Computed values

| Crystal | Space group | Functional | ΔE_f [eV per atom] |
|---|---|---|---|
| tetragonal Ti₄AuIn₃ | #123 | r2SCAN | -0.3 |